r2SCAN meta-GGA gives GaFe14Mo in Cmmm an atomic volume of 12.1 A^3/atom.
r2SCAN meta-GGA predicts that AuRhF5 in C2/c has a m_h* along b of 2.0 m₀, a hole effective mass at 3° from the normal to the ab plane of 2.5 m₀ and a hole eff. mass (3° from a) of 4.8 m₀.
r²SCAN+rVV10 predicts that PaFr2I6 in Fm-3m has an unsigned on-site spin magnetic moment (Pa, w/ SOC) of 0.95 μ_B.
r2SCAN meta-GGA predicts that AuLaSi in P-6m2 has an E_form of -0.93 eV/atom.